α-cristobalite SiO2(101) surface with 4.9 single silanol groups per nm², band of the torsion of OH bonded to Si (one mode per cell) at the reacting site before the step O-HfBr3* + NH3 → O-HfBr2(NH2)* + HBr (earlier: HfBr4 binds at O-H and loses Br as HBr), simulation cell of 1.6 nm² | rev-vdW-DF2 (remark: not checked against measurements) | IIR per cell (E ⊥ surface) 0.6 km/mol